Relaxed structures from a DFT study of IrCp(CO)2 adsorbed on Ir(111) precovered with 1.2 (Cp) per nm²

They can include metastable forms and reference structures, such as a clean host or a free molecule. Learned potentials proposed many of the starting structures, and made any amorphous part.

A slab (C17H15Ir151O2), relaxed in rev-vdW-DF2 with the first 100 atoms held:
185
Lattice="13.643 0 0 -6.8215 11.8152 0 0 0 27.5" pbc="T T F"
Ir 1.364 0.788 6
Ir 4.093 0.788 6
Ir 6.821 0.788 6
Ir 9.55 0.788 6
Ir 12.279 0.788 6
Ir 0 3.151 6
Ir 2.729 3.151 6
Ir 5.457 3.151 6
Ir 8.186 3.151 6
Ir 10.914 3.151 6
Ir -1.364 5.514 6
Ir 1.364 5.514 6
Ir 4.093 5.514 6
Ir 6.822 5.514 6
Ir 9.55 5.514 6
Ir -2.729 7.877 6
Ir 0 7.877 6
Ir 2.729 7.877 6
Ir 5.457 7.877 6
Ir 8.186 7.877 6
Ir -4.093 10.24 6
Ir -1.364 10.24 6
Ir 1.364 10.24 6
Ir 4.093 10.24 6
Ir 6.822 10.24 6
Ir 0 0 8.228
Ir 2.729 0 8.228
Ir 5.457 0 8.228
Ir 8.186 0 8.228
Ir 10.914 0 8.228
Ir -1.364 2.363 8.228
Ir 1.364 2.363 8.228
Ir 4.093 2.363 8.228
Ir 6.822 2.363 8.228
Ir 9.55 2.363 8.228
Ir -2.729 4.726 8.228
Ir 0 4.726 8.228
Ir 2.729 4.726 8.228
Ir 5.457 4.726 8.228
Ir 8.186 4.726 8.228
Ir -4.093 7.089 8.228
Ir -1.364 7.089 8.228
Ir 1.364 7.089 8.228
Ir 4.093 7.089 8.228
Ir 6.821 7.089 8.228
Ir -5.457 9.452 8.228
Ir -2.729 9.452 8.228
Ir 0 9.452 8.228
Ir 2.729 9.452 8.228
Ir 5.457 9.452 8.228
Ir 0 1.575 10.456
Ir 2.729 1.575 10.456
Ir 5.457 1.575 10.456
Ir 8.186 1.575 10.456
Ir 10.914 1.575 10.456
Ir -1.364 3.938 10.456
Ir 1.364 3.938 10.456
Ir 4.093 3.938 10.456
Ir 6.822 3.938 10.456
Ir 9.55 3.938 10.456
Ir -2.729 6.301 10.456
Ir 0 6.301 10.456
Ir 2.729 6.301 10.456
Ir 5.457 6.301 10.456
Ir 8.186 6.301 10.456
Ir -4.093 8.665 10.456
Ir -1.364 8.665 10.456
Ir 1.364 8.665 10.456
Ir 4.093 8.665 10.456
Ir 6.821 8.665 10.456
Ir -5.457 11.027 10.456
Ir -2.729 11.027 10.456
Ir 0 11.027 10.456
Ir 2.729 11.027 10.456
Ir 5.457 11.027 10.456
Ir 1.364 0.788 12.684
Ir 4.093 0.788 12.684
Ir 6.821 0.788 12.684
Ir 9.55 0.788 12.684
Ir 12.279 0.788 12.684
Ir 0 3.151 12.684
Ir 2.729 3.151 12.684
Ir 5.457 3.151 12.684
Ir 8.186 3.151 12.684
Ir 10.914 3.151 12.684
Ir -1.364 5.514 12.684
Ir 1.364 5.514 12.684
Ir 4.093 5.514 12.684
Ir 6.822 5.514 12.684
Ir 9.55 5.514 12.684
Ir -2.729 7.877 12.684
Ir 0 7.877 12.684
Ir 2.729 7.877 12.684
Ir 5.457 7.877 12.684
Ir 8.186 7.877 12.684
Ir -4.093 10.24 12.684
Ir -1.364 10.24 12.684
Ir 1.364 10.24 12.684
Ir 4.093 10.24 12.684
Ir 6.822 10.24 12.684
Ir 0.002 -0.001 14.899
Ir 2.733 0.004 14.91
Ir 9.548 2.346 14.857
Ir -1.362 2.381 14.918
Ir 1.376 2.361 14.911
Ir 4.086 2.356 14.9
Ir 6.82 2.378 14.915
Ir -2.714 4.734 14.93
Ir -0.015 4.733 14.916
Ir 2.729 4.728 14.901
Ir 5.477 4.712 14.915
Ir 8.191 4.72 14.891
Ir -4.094 7.091 14.91
Ir -1.366 7.08 14.907
Ir 1.35 7.1 14.935
Ir 4.088 7.098 14.902
Ir 6.826 7.08 14.901
Ir 0.013 9.443 14.901
Ir 2.723 9.45 14.911
Ir -5.456 9.462 14.896
Ir -2.723 9.471 14.91
Ir 5.45 9.45 14.897
Ir -1.375 11.811 14.913
Ir 1.376 11.805 14.906
Ir 4.079 11.805 14.911
Ir -0.017 1.575 17.049
Ir 5.483 1.595 17.049
Ir -0.009 11.04 17.04
Ir 8.194 1.574 17.056
Ir 10.895 1.574 17.06
Ir 1.396 3.942 17.062
Ir 9.568 3.878 17.061
Ir 4.093 3.958 17.074
Ir 2.732 6.266 17.055
Ir 5.447 6.307 17.074
Ir 8.164 6.362 17.077
Ir -4.092 8.652 17.05
Ir -1.365 8.679 17.053
Ir 4.122 8.652 17.142
Ir 6.815 8.665 17.065
Ir 5.481 11.035 17.051
Ir -2.73 6.337 17.167
Ir -0.038 6.29 17.169
Ir -5.487 11.019 17.156
Ir 2.717 1.602 17.271
Ir -1.393 3.882 17.321
Ir 1.354 8.649 17.263
Ir -2.71 11.013 17.273
Ir 2.736 11.054 17.276
Ir 6.825 3.946 17.359
Ir 8.681 5.014 19.214
C -0.715 5.97 19.188
C -2.198 6.299 19.249
C 3.618 8.95 19.191
C -4.96 11.313 19.199
C 2.058 0.98 19.279
C 3.462 1.285 19.318
C 7.007 3.746 19.306
C -0.67 4.485 19.285
C 2.244 8.368 19.264
C 1.27 9.425 19.315
C 3.412 10.429 19.275
C -3.579 10.743 19.276
C 2.005 10.722 19.32
C -2.615 11.81 19.315
C -1.995 3.952 19.452
H 0.241 3.965 19.598
H 1.285 1.633 19.688
H -2.451 7.262 19.71
H 2.076 7.363 19.655
H -3.401 9.748 19.686
H 4.181 11.09 19.677
H 3.893 2.187 19.753
H 11.472 2.948 19.843
C -2.917 5.09 19.833
H 4.395 8.504 19.824
H 0.278 9.326 19.761
H -5.727 10.865 19.843
H 1.579 11.624 19.762
H -1.621 11.732 19.756
H -0.048 6.534 19.861
O 6.555 3.18 20.248
C 8.144 6.174 20.568
H -2.965 5.141 20.94
O 7.825 6.992 21.33

A slab (C17H15Ir151O2), relaxed in rev-vdW-DF2 with the first 100 atoms held:
185
Lattice="13.643 0 0 -6.8215 11.8152 0 0 0 27.5" pbc="T T F"
Ir 1.364 0.788 6
Ir 4.093 0.788 6
Ir 6.821 0.788 6
Ir 9.55 0.788 6
Ir 12.279 0.788 6
Ir 0 3.151 6
Ir 2.729 3.151 6
Ir 5.457 3.151 6
Ir 8.186 3.151 6
Ir 10.914 3.151 6
Ir -1.364 5.514 6
Ir 1.364 5.514 6
Ir 4.093 5.514 6
Ir 6.822 5.514 6
Ir 9.55 5.514 6
Ir -2.729 7.877 6
Ir 0 7.877 6
Ir 2.729 7.877 6
Ir 5.457 7.877 6
Ir 8.186 7.877 6
Ir -4.093 10.24 6
Ir -1.364 10.24 6
Ir 1.364 10.24 6
Ir 4.093 10.24 6
Ir 6.822 10.24 6
Ir 0 0 8.228
Ir 2.729 0 8.228
Ir 5.457 0 8.228
Ir 8.186 0 8.228
Ir 10.914 0 8.228
Ir -1.364 2.363 8.228
Ir 1.364 2.363 8.228
Ir 4.093 2.363 8.228
Ir 6.822 2.363 8.228
Ir 9.55 2.363 8.228
Ir -2.729 4.726 8.228
Ir 0 4.726 8.228
Ir 2.729 4.726 8.228
Ir 5.457 4.726 8.228
Ir 8.186 4.726 8.228
Ir -4.093 7.089 8.228
Ir -1.364 7.089 8.228
Ir 1.364 7.089 8.228
Ir 4.093 7.089 8.228
Ir 6.821 7.089 8.228
Ir -5.457 9.452 8.228
Ir -2.729 9.452 8.228
Ir 0 9.452 8.228
Ir 2.729 9.452 8.228
Ir 5.457 9.452 8.228
Ir 0 1.575 10.456
Ir 2.729 1.575 10.456
Ir 5.457 1.575 10.456
Ir 8.186 1.575 10.456
Ir 10.914 1.575 10.456
Ir -1.364 3.938 10.456
Ir 1.364 3.938 10.456
Ir 4.093 3.938 10.456
Ir 6.822 3.938 10.456
Ir 9.55 3.938 10.456
Ir -2.729 6.301 10.456
Ir 0 6.301 10.456
Ir 2.729 6.301 10.456
Ir 5.457 6.301 10.456
Ir 8.186 6.301 10.456
Ir -4.093 8.665 10.456
Ir -1.364 8.665 10.456
Ir 1.364 8.665 10.456
Ir 4.093 8.665 10.456
Ir 6.821 8.665 10.456
Ir -5.457 11.027 10.456
Ir -2.729 11.027 10.456
Ir 0 11.027 10.456
Ir 2.729 11.027 10.456
Ir 5.457 11.027 10.456
Ir 1.364 0.788 12.684
Ir 4.093 0.788 12.684
Ir 6.821 0.788 12.684
Ir 9.55 0.788 12.684
Ir 12.279 0.788 12.684
Ir 0 3.151 12.684
Ir 2.729 3.151 12.684
Ir 5.457 3.151 12.684
Ir 8.186 3.151 12.684
Ir 10.914 3.151 12.684
Ir -1.364 5.514 12.684
Ir 1.364 5.514 12.684
Ir 4.093 5.514 12.684
Ir 6.822 5.514 12.684
Ir 9.55 5.514 12.684
Ir -2.729 7.877 12.684
Ir 0 7.877 12.684
Ir 2.729 7.877 12.684
Ir 5.457 7.877 12.684
Ir 8.186 7.877 12.684
Ir -4.093 10.24 12.684
Ir -1.364 10.24 12.684
Ir 1.364 10.24 12.684
Ir 4.093 10.24 12.684
Ir 6.822 10.24 12.684
Ir 0.009 -0.001 14.909
Ir 5.459 -0.001 14.901
Ir 8.178 0.009 14.917
Ir 10.914 0.013 14.914
Ir 1.367 2.376 14.904
Ir 4.09 2.38 14.905
Ir 6.832 2.354 14.908
Ir 9.55 2.355 14.915
Ir 12.267 2.351 14.913
Ir 0.01 4.71 14.912
Ir 2.731 4.721 14.913
Ir 5.451 4.714 14.914
Ir 8.192 4.721 14.905
Ir 10.906 4.719 14.905
Ir -4.091 7.104 14.905
Ir -1.371 7.076 14.878
Ir 1.373 7.079 14.898
Ir 4.096 7.081 14.895
Ir 6.827 7.093 14.902
Ir -0.009 9.449 14.913
Ir 5.473 9.448 14.905
Ir -5.446 9.456 14.93
Ir -2.741 9.452 14.906
Ir 2.732 9.452 14.896
Ir -4.127 11.809 14.903
Ir 2.727 1.564 17.043
Ir -0.03 6.316 17.044
Ir 2.732 10.98 17.05
Ir -0.006 1.581 17.066
Ir 5.463 1.575 17.062
Ir -1.352 3.947 17.057
Ir 6.811 3.946 17.053
Ir -2.724 6.294 17.069
Ir 2.734 6.335 17.14
Ir 5.484 6.316 17.056
Ir 8.195 6.293 17.061
Ir -1.322 8.608 17.082
Ir 1.376 8.67 17.076
Ir 4.09 8.666 17.073
Ir -0.031 11.005 17.107
Ir 5.439 11.031 17.05
Ir -2.733 11.105 17.051
Ir 9.546 3.963 17.156
Ir 6.837 8.639 17.154
Ir 8.153 1.564 17.269
Ir 10.935 1.571 17.279
Ir 1.339 3.943 17.275
Ir 4.117 3.946 17.277
Ir -4.079 8.624 17.292
Ir -5.454 11.064 17.314
C 9.536 3.374 19.203
C 2.733 5.764 19.194
C 7.349 8.975 19.181
Ir -2.138 9.874 19.216
C 7.289 10.463 19.241
C 8.786 1.098 19.316
C 10.276 1.096 19.318
C 8.35 2.467 19.28
C 10.72 2.463 19.283
C 1.979 3.491 19.319
C 3.47 3.484 19.323
C 1.543 4.862 19.275
C 3.914 4.851 19.279
C -4.818 8.654 19.324
C -5.043 11.008 19.468
H 6.362 10.985 19.505
H 7.392 2.802 19.681
H 11.673 2.804 19.69
H 0.591 5.212 19.675
H 4.871 5.191 19.677
H 8.211 0.282 19.753
H 10.839 0.275 19.763
H 1.402 2.682 19.768
H 4.041 2.667 19.767
H 9.538 4.267 19.84
H 2.733 6.662 19.823
H 9.06 7.698 19.807
H 6.646 8.42 19.819
H 1.933 0.196 19.873
C -4.155 9.873 19.917
C -1.701 11.383 20.215
C -1.519 8.48 20.345
O 5.453 0.509 20.813
O -1.096 7.631 21.01
H -4.106 9.848 21.021

A slab (C17H15Ir151O2), relaxed in rev-vdW-DF2 with the first 100 atoms held:
185
Lattice="13.643 0 0 -6.8215 11.8152 0 0 0 27.5" pbc="T T F"
Ir 1.364 0.788 6
Ir 4.093 0.788 6
Ir 6.821 0.788 6
Ir 9.55 0.788 6
Ir 12.279 0.788 6
Ir 0 3.151 6
Ir 2.729 3.151 6
Ir 5.457 3.151 6
Ir 8.186 3.151 6
Ir 10.914 3.151 6
Ir -1.364 5.514 6
Ir 1.364 5.514 6
Ir 4.093 5.514 6
Ir 6.822 5.514 6
Ir 9.55 5.514 6
Ir -2.729 7.877 6
Ir 0 7.877 6
Ir 2.729 7.877 6
Ir 5.457 7.877 6
Ir 8.186 7.877 6
Ir -4.093 10.24 6
Ir -1.364 10.24 6
Ir 1.364 10.24 6
Ir 4.093 10.24 6
Ir 6.822 10.24 6
Ir 0 0 8.228
Ir 2.729 0 8.228
Ir 5.457 0 8.228
Ir 8.186 0 8.228
Ir 10.914 0 8.228
Ir -1.364 2.363 8.228
Ir 1.364 2.363 8.228
Ir 4.093 2.363 8.228
Ir 6.822 2.363 8.228
Ir 9.55 2.363 8.228
Ir -2.729 4.726 8.228
Ir 0 4.726 8.228
Ir 2.729 4.726 8.228
Ir 5.457 4.726 8.228
Ir 8.186 4.726 8.228
Ir -4.093 7.089 8.228
Ir -1.364 7.089 8.228
Ir 1.364 7.089 8.228
Ir 4.093 7.089 8.228
Ir 6.821 7.089 8.228
Ir -5.457 9.452 8.228
Ir -2.729 9.452 8.228
Ir 0 9.452 8.228
Ir 2.729 9.452 8.228
Ir 5.457 9.452 8.228
Ir 0 1.575 10.456
Ir 2.729 1.575 10.456
Ir 5.457 1.575 10.456
Ir 8.186 1.575 10.456
Ir 10.914 1.575 10.456
Ir -1.364 3.938 10.456
Ir 1.364 3.938 10.456
Ir 4.093 3.938 10.456
Ir 6.822 3.938 10.456
Ir 9.55 3.938 10.456
Ir -2.729 6.301 10.456
Ir 0 6.301 10.456
Ir 2.729 6.301 10.456
Ir 5.457 6.301 10.456
Ir 8.186 6.301 10.456
Ir -4.093 8.665 10.456
Ir -1.364 8.665 10.456
Ir 1.364 8.665 10.456
Ir 4.093 8.665 10.456
Ir 6.821 8.665 10.456
Ir -5.457 11.027 10.456
Ir -2.729 11.027 10.456
Ir 0 11.027 10.456
Ir 2.729 11.027 10.456
Ir 5.457 11.027 10.456
Ir 1.364 0.788 12.684
Ir 4.093 0.788 12.684
Ir 6.821 0.788 12.684
Ir 9.55 0.788 12.684
Ir 12.279 0.788 12.684
Ir 0 3.151 12.684
Ir 2.729 3.151 12.684
Ir 5.457 3.151 12.684
Ir 8.186 3.151 12.684
Ir 10.914 3.151 12.684
Ir -1.364 5.514 12.684
Ir 1.364 5.514 12.684
Ir 4.093 5.514 12.684
Ir 6.822 5.514 12.684
Ir 9.55 5.514 12.684
Ir -2.729 7.877 12.684
Ir 0 7.877 12.684
Ir 2.729 7.877 12.684
Ir 5.457 7.877 12.684
Ir 8.186 7.877 12.684
Ir -4.093 10.24 12.684
Ir -1.364 10.24 12.684
Ir 1.364 10.24 12.684
Ir 4.093 10.24 12.684
Ir 6.822 10.24 12.684
Ir 9.547 2.345 14.859
Ir -1.362 2.381 14.92
Ir 1.364 2.359 14.897
Ir 4.093 2.357 14.897
Ir 6.821 2.379 14.913
Ir -2.716 4.733 14.928
Ir -0.015 4.731 14.916
Ir 2.728 4.728 14.901
Ir 5.476 4.711 14.915
Ir 8.19 4.718 14.889
Ir -4.094 7.094 14.912
Ir -1.366 7.08 14.907
Ir 1.35 7.099 14.937
Ir 4.088 7.097 14.902
Ir 6.825 7.079 14.901
Ir 0.013 9.443 14.902
Ir 2.722 9.448 14.911
Ir -5.459 9.468 14.901
Ir -2.728 9.47 14.903
Ir 5.451 9.451 14.896
Ir -6.815 11.803 14.916
Ir -4.092 11.814 14.908
Ir -1.372 11.805 14.921
Ir 1.377 11.806 14.907
Ir 4.079 11.806 14.912
Ir -4.091 8.653 17.044
Ir -1.364 8.679 17.049
Ir -0.01 11.042 17.045
Ir -0.016 1.577 17.051
Ir 2.725 1.605 17.143
Ir 5.484 1.595 17.058
Ir 8.196 1.575 17.057
Ir 10.891 1.576 17.059
Ir 1.396 3.931 17.06
Ir 4.094 3.945 17.08
Ir 9.568 3.879 17.062
Ir 2.732 6.261 17.055
Ir 5.446 6.305 17.074
Ir 8.163 6.361 17.073
Ir 4.119 8.649 17.145
Ir 6.804 8.658 17.062
Ir 5.471 11.03 17.054
Ir -2.729 6.34 17.167
Ir -0.038 6.289 17.167
Ir -1.391 3.881 17.322
Ir 1.353 8.646 17.263
Ir -5.488 11.028 17.276
Ir -2.699 11.032 17.272
Ir 2.735 11.052 17.277
Ir 6.824 3.945 17.364
C 2.728 1.028 19.195
Ir 8.684 5.023 19.213
C -0.71 5.97 19.187
C -2.193 6.303 19.249
C 3.614 8.945 19.193
C 1.549 0.111 19.279
C 3.92 0.129 19.274
C 7.021 3.737 19.309
C -0.668 4.485 19.287
C 2.238 8.365 19.265
C 1.266 9.424 19.315
C 3.41 10.424 19.277
C -4.825 10.561 19.319
C -3.334 10.573 19.315
C 2.003 10.72 19.32
C -1.995 3.956 19.452
H 0.24 3.96 19.599
H 0.593 0.446 19.685
H 4.871 0.485 19.675
H -2.443 7.266 19.71
H 2.069 7.361 19.657
H 4.179 11.085 19.681
H 2.731 1.922 19.83
H 11.469 2.953 19.843
C -2.915 5.095 19.831
H 4.388 8.498 19.828
H 0.275 9.328 19.76
H -5.388 9.739 19.764
H -2.759 9.762 19.766
H 1.577 11.622 19.761
H -0.041 6.534 19.858
O 6.596 3.158 20.254
C 8.147 6.212 20.54
H -2.968 5.146 20.938
O 7.829 7.065 21.266

A slab (C17H15Ir151O2), relaxed in rev-vdW-DF2 with the first 100 atoms held:
185
Lattice="13.643 0 0 -6.8215 11.8152 0 0 0 27.5" pbc="T T F"
Ir 1.364 0.788 6
Ir 4.093 0.788 6
Ir 6.821 0.788 6
Ir 9.55 0.788 6
Ir 12.279 0.788 6
Ir 0 3.151 6
Ir 2.729 3.151 6
Ir 5.457 3.151 6
Ir 8.186 3.151 6
Ir 10.914 3.151 6
Ir -1.364 5.514 6
Ir 1.364 5.514 6
Ir 4.093 5.514 6
Ir 6.822 5.514 6
Ir 9.55 5.514 6
Ir -2.729 7.877 6
Ir 0 7.877 6
Ir 2.729 7.877 6
Ir 5.457 7.877 6
Ir 8.186 7.877 6
Ir -4.093 10.24 6
Ir -1.364 10.24 6
Ir 1.364 10.24 6
Ir 4.093 10.24 6
Ir 6.822 10.24 6
Ir 0 0 8.228
Ir 2.729 0 8.228
Ir 5.457 0 8.228
Ir 8.186 0 8.228
Ir 10.914 0 8.228
Ir -1.364 2.363 8.228
Ir 1.364 2.363 8.228
Ir 4.093 2.363 8.228
Ir 6.822 2.363 8.228
Ir 9.55 2.363 8.228
Ir -2.729 4.726 8.228
Ir 0 4.726 8.228
Ir 2.729 4.726 8.228
Ir 5.457 4.726 8.228
Ir 8.186 4.726 8.228
Ir -4.093 7.089 8.228
Ir -1.364 7.089 8.228
Ir 1.364 7.089 8.228
Ir 4.093 7.089 8.228
Ir 6.821 7.089 8.228
Ir -5.457 9.452 8.228
Ir -2.729 9.452 8.228
Ir 0 9.452 8.228
Ir 2.729 9.452 8.228
Ir 5.457 9.452 8.228
Ir 0 1.575 10.456
Ir 2.729 1.575 10.456
Ir 5.457 1.575 10.456
Ir 8.186 1.575 10.456
Ir 10.914 1.575 10.456
Ir -1.364 3.938 10.456
Ir 1.364 3.938 10.456
Ir 4.093 3.938 10.456
Ir 6.822 3.938 10.456
Ir 9.55 3.938 10.456
Ir -2.729 6.301 10.456
Ir 0 6.301 10.456
Ir 2.729 6.301 10.456
Ir 5.457 6.301 10.456
Ir 8.186 6.301 10.456
Ir -4.093 8.665 10.456
Ir -1.364 8.665 10.456
Ir 1.364 8.665 10.456
Ir 4.093 8.665 10.456
Ir 6.821 8.665 10.456
Ir -5.457 11.027 10.456
Ir -2.729 11.027 10.456
Ir 0 11.027 10.456
Ir 2.729 11.027 10.456
Ir 5.457 11.027 10.456
Ir 1.364 0.788 12.684
Ir 4.093 0.788 12.684
Ir 6.821 0.788 12.684
Ir 9.55 0.788 12.684
Ir 12.279 0.788 12.684
Ir 0 3.151 12.684
Ir 2.729 3.151 12.684
Ir 5.457 3.151 12.684
Ir 8.186 3.151 12.684
Ir 10.914 3.151 12.684
Ir -1.364 5.514 12.684
Ir 1.364 5.514 12.684
Ir 4.093 5.514 12.684
Ir 6.822 5.514 12.684
Ir 9.55 5.514 12.684
Ir -2.729 7.877 12.684
Ir 0 7.877 12.684
Ir 2.729 7.877 12.684
Ir 5.457 7.877 12.684
Ir 8.186 7.877 12.684
Ir -4.093 10.24 12.684
Ir -1.364 10.24 12.684
Ir 1.364 10.24 12.684
Ir 4.093 10.24 12.684
Ir 6.822 10.24 12.684
Ir 2.729 0.004 14.903
Ir 5.462 0.018 14.913
Ir 8.172 0.015 14.863
Ir 12.28 2.349 14.905
Ir 1.371 2.354 14.922
Ir 4.093 2.366 14.913
Ir 6.809 2.359 14.906
Ir 9.568 2.361 14.924
Ir -0.001 4.719 14.899
Ir 2.747 4.718 14.914
Ir 5.448 4.715 14.904
Ir 8.178 4.739 14.914
Ir 10.911 4.728 14.895
Ir -1.376 7.088 14.899
Ir 1.364 7.097 14.897
Ir 4.097 7.078 14.876
Ir 6.835 7.084 14.91
Ir 9.546 7.093 14.909
Ir -5.447 9.447 14.909
Ir -2.745 9.45 14.919
Ir 0.005 9.45 14.899
Ir 2.738 9.462 14.895
Ir 5.46 9.464 14.922
Ir 6.809 11.813 14.908
Ir 10.931 0.012 14.955
Ir 6.832 3.948 17.049
Ir -0.009 1.56 17.124
Ir 2.718 1.558 17.137
Ir 8.184 1.551 17.055
Ir 9.532 3.926 17.051
Ir -1.347 3.975 17.058
Ir 1.336 3.97 17.052
Ir -2.705 6.293 17.143
Ir 0.01 6.307 17.074
Ir 2.726 6.319 17.07
Ir 5.435 6.311 17.056
Ir 4.117 8.618 17.078
Ir -1.321 8.678 17.056
Ir 1.368 8.664 17.118
Ir 6.81 8.679 17.053
Ir -5.446 11.027 17.06
Ir -2.72 11.013 17.058
Ir 0.018 11.02 17.062
Ir 2.689 11.054 17.077
Ir 5.476 1.559 17.278
Ir 10.866 1.613 17.331
Ir 4.079 3.966 17.269
Ir 8.17 6.284 17.274
Ir -4.074 8.688 17.273
Ir 5.476 10.999 17.316
C -0.526 1.355 19.163
C 3.216 1.845 19.19
C 11.848 2.135 19.235
C -3.203 6.581 19.193
Ir 3.548 9.985 19.244
C 4.601 1.288 19.279
C 5.553 2.364 19.319
C 3.394 3.329 19.27
C 4.795 3.647 19.317
C 9.06 6.008 19.276
C 8.093 7.072 19.317
C -3.398 8.062 19.275
C -4.803 8.363 19.317
C 5.859 11.73 19.333
C 10.737 1.258 19.49
H -1.795 3.202 19.487
H 4.798 0.294 19.685
H 2.614 3.981 19.668
H 8.879 5.01 19.678
H -2.623 8.716 19.677
H 2.453 1.389 19.833
H 0.304 1.71 19.793
H 6.548 2.284 19.759
H 5.201 4.556 19.763
H -2.426 6.14 19.829
H 7.103 6.988 19.766
H -5.224 9.265 19.763
H 6.588 11.068 19.818
H 9.788 1.617 19.895
C 4.483 11.754 19.948
C 2.016 10.284 20.268
C 4.498 8.791 20.363
O 1.051 10.455 20.889
O 5.062 8.019 21.02
H 4.487 11.708 21.052

A slab (C17H15Ir151O2), relaxed in rev-vdW-DF2 with the first 100 atoms held:
185
Lattice="13.643 0 0 -6.8215 11.8152 0 0 0 32.5" pbc="T T F"
Ir 1.364 0.788 6
Ir 4.093 0.788 6
Ir 6.821 0.788 6
Ir 9.55 0.788 6
Ir 12.279 0.788 6
Ir 0 3.151 6
Ir 2.729 3.151 6
Ir 5.457 3.151 6
Ir 8.186 3.151 6
Ir 10.914 3.151 6
Ir -1.364 5.514 6
Ir 1.364 5.514 6
Ir 4.093 5.514 6
Ir 6.822 5.514 6
Ir 9.55 5.514 6
Ir -2.729 7.877 6
Ir 0 7.877 6
Ir 2.729 7.877 6
Ir 5.457 7.877 6
Ir 8.186 7.877 6
Ir -4.093 10.24 6
Ir -1.364 10.24 6
Ir 1.364 10.24 6
Ir 4.093 10.24 6
Ir 6.822 10.24 6
Ir 0 0 8.228
Ir 2.729 0 8.228
Ir 5.457 0 8.228
Ir 8.186 0 8.228
Ir 10.914 0 8.228
Ir -1.364 2.363 8.228
Ir 1.364 2.363 8.228
Ir 4.093 2.363 8.228
Ir 6.822 2.363 8.228
Ir 9.55 2.363 8.228
Ir -2.729 4.726 8.228
Ir 0 4.726 8.228
Ir 2.729 4.726 8.228
Ir 5.457 4.726 8.228
Ir 8.186 4.726 8.228
Ir -4.093 7.089 8.228
Ir -1.364 7.089 8.228
Ir 1.364 7.089 8.228
Ir 4.093 7.089 8.228
Ir 6.821 7.089 8.228
Ir -5.457 9.452 8.228
Ir -2.729 9.452 8.228
Ir 0 9.452 8.228
Ir 2.729 9.452 8.228
Ir 5.457 9.452 8.228
Ir 0 1.575 10.456
Ir 2.729 1.575 10.456
Ir 5.457 1.575 10.456
Ir 8.186 1.575 10.456
Ir 10.914 1.575 10.456
Ir -1.364 3.938 10.456
Ir 1.364 3.938 10.456
Ir 4.093 3.938 10.456
Ir 6.822 3.938 10.456
Ir 9.55 3.938 10.456
Ir -2.729 6.301 10.456
Ir 0 6.301 10.456
Ir 2.729 6.301 10.456
Ir 5.457 6.301 10.456
Ir 8.186 6.301 10.456
Ir -4.093 8.665 10.456
Ir -1.364 8.665 10.456
Ir 1.364 8.665 10.456
Ir 4.093 8.665 10.456
Ir 6.821 8.665 10.456
Ir -5.457 11.027 10.456
Ir -2.729 11.027 10.456
Ir 0 11.027 10.456
Ir 2.729 11.027 10.456
Ir 5.457 11.027 10.456
Ir 1.364 0.788 12.684
Ir 4.093 0.788 12.684
Ir 6.821 0.788 12.684
Ir 9.55 0.788 12.684
Ir 12.279 0.788 12.684
Ir 0 3.151 12.684
Ir 2.729 3.151 12.684
Ir 5.457 3.151 12.684
Ir 8.186 3.151 12.684
Ir 10.914 3.151 12.684
Ir -1.364 5.514 12.684
Ir 1.364 5.514 12.684
Ir 4.093 5.514 12.684
Ir 6.822 5.514 12.684
Ir 9.55 5.514 12.684
Ir -2.729 7.877 12.684
Ir 0 7.877 12.684
Ir 2.729 7.877 12.684
Ir 5.457 7.877 12.684
Ir 8.186 7.877 12.684
Ir -4.093 10.24 12.684
Ir -1.364 10.24 12.684
Ir 1.364 10.24 12.684
Ir 4.093 10.24 12.684
Ir 6.822 10.24 12.684
Ir 2.722 0.004 14.907
Ir 5.458 0.001 14.892
Ir -1.354 2.357 14.891
Ir 1.37 2.376 14.912
Ir 4.092 2.385 14.909
Ir 6.82 2.365 14.891
Ir 9.553 2.36 14.896
Ir -2.724 4.725 14.896
Ir 0.018 4.714 14.922
Ir 2.731 4.724 14.92
Ir 5.441 4.72 14.92
Ir 8.183 4.728 14.897
Ir -1.356 7.085 14.898
Ir 1.38 7.081 14.908
Ir 4.095 7.088 14.927
Ir 6.819 7.106 14.921
Ir 9.548 7.09 14.891
Ir 0.009 9.447 14.897
Ir 2.744 9.443 14.908
Ir 8.167 9.442 14.909
Ir -2.729 9.451 14.892
Ir 5.46 9.451 14.92
Ir 1.372 11.81 14.898
Ir 4.113 11.806 14.922
Ir 6.813 11.804 14.911
Ir 2.736 1.535 17.055
Ir -0.022 1.589 17.072
Ir 5.481 1.557 17.071
Ir 8.184 1.576 17.08
Ir 10.908 1.599 17.078
Ir -1.388 3.932 17.078
Ir 6.847 3.921 17.076
Ir 9.55 3.938 17.088
Ir -2.73 6.302 17.08
Ir -0.034 6.324 17.059
Ir 2.715 6.318 17.15
Ir 5.499 6.276 17.051
Ir 8.214 6.288 17.076
Ir -4.064 8.653 17.071
Ir -1.368 8.667 17.083
Ir 1.349 8.674 17.077
Ir -5.418 11.042 17.054
Ir -2.72 11.023 17.076
Ir -0.004 11.029 17.084
Ir 2.692 11.045 17.059
Ir 4.071 8.669 17.151
Ir 1.329 3.931 17.27
Ir 4.124 3.925 17.275
Ir 6.849 8.643 17.275
Ir 5.446 11.063 17.27
C 2.723 5.726 19.199
C 4.591 8.962 19.199
C 3.466 3.448 19.316
C 1.977 3.45 19.32
C 1.538 4.817 19.28
C 3.909 4.816 19.278
C 5.972 8.386 19.275
C 6.94 9.452 19.31
C 4.791 10.443 19.279
C 6.196 10.743 19.313
H 4.864 5.146 19.69
H 0.582 5.157 19.68
H 6.161 7.392 19.685
H 7.938 9.365 19.743
H 4.022 11.107 19.678
H 6.621 11.649 19.745
H 1.405 2.636 19.764
H 4.038 2.63 19.754
H 2.714 6.611 19.846
H 3.821 8.525 19.848
O 0.512 1.25 21.897
H 6.074 9.234 21.93
H 3.55 10.177 22.256
C -0.093 0.639 22.681
C 5.592 9.441 22.882
C 4.247 9.926 23.05
Ir 5.768 11.452 23.895
C 6.162 9.197 24.176
H 7.151 8.798 24.378
C 4.018 10.057 24.443
H 3.108 10.422 24.91
C 12.593 1.089 25.044
C 5.204 9.617 25.14
O -1.053 1.993 25.771
H 5.33 9.59 26.219
